DFT-PBEsol predicts that a perovskite cell of 8 SrTiO3 units with co-substitution of 4 Sr by Na and 4 Ti by Ta (one SQS realization, zero-stress geometry, s.g. P1) (remark: not checked against measurements) has a highest Γ-point optical phonon frequency (40-atom cell, without LO-TO splitting) of 905 1/cm.